{"formula": "Ca3ZnO4", "sg": "I4/mmm, #139", "xc": "r2SCAN meta-GGA", "mass density [g/cm3]": 4.058, "mean nearest-neighbour (NN) spacing [Å]": 2.244, "lattice parameter along the a axis [Å]": 4.716, "lattice parameter c [Å]": 9.186, "mean Ca-site bond distance (CN = 6) [Å]": 2.358}